* loss of one H atom from adsorbed AlHF2 to the Mo(110) surface, leaving AlF2* and H*: harmonic transition-state theory on r2SCAN+rVV10//rev-vdW-DF2 (remark: the same calculation in rev-vdW-DF2 missed its lab check on barriers) log10 of the site-normalized backward rate constant in s⁻¹ at unit coverages, 300 °C 12.9, log10 of the probability of reaction per surface impingement from the gas at 300 °C 0.0